First-principles data

Compound	Case	Method	Remark	Result
hydroxylated α-cristobalite SiO2(101) with 4.9 single silanols per nm²	reaction O-BH2* + O3 → O-BH(OOOH)* (oxidant's insertion; following O-H* + BH3 → O-BH2* + H2; the grafted B is bonded to one O of the surface), A = 1.63 nm² per surface cell	HSE06-D3(BJ)//r2SCAN+rVV10	not checked against measurements	reactant adsorption energy (negative if bound) -0.23 eV; energy of reaction, from isolated reactants to product -4.33 eV
Si(100)(2×1) with two F atoms per dimer (one on each Si)	etch step (*Si)2(*SiF)SiF + CF3(g) → (*Si)(*SiF)SiF(CF3) + *Si• (CF3• breaking the Si-Si back bond), simulation cell of 1.18 nm²	HSE06-D3(BJ)//r2SCAN+rVV10	not checked against measurements	E_ads of the reactant (negative if bound) -0.16 eV; ΔE_rxn from isolated reactants to product -0.45 eV